Computed values

Rh$_{65}$B$_{35}$ as a non-crystalline solid, melt-quenched, static structure by r²SCAN + Kubo-Greenwood on PBEsol geometries (remark: this method missed its lab check on glasses; not fully relaxed; a learned potential made the glass) → residual resistivity 106 μΩ cm
NiSi$_{2}$ (Fm$\bar{3}$m), site-exchange disorder, S$_{LRO}$ = 0.74, versus 1 for the ordered crystal and 0 for random site occupancy, static ions, orientational average by LDA + Kubo-Greenwood on PBEsol geometries (remark: not checked against measurements) → residual resistivity 94.6 μΩ cm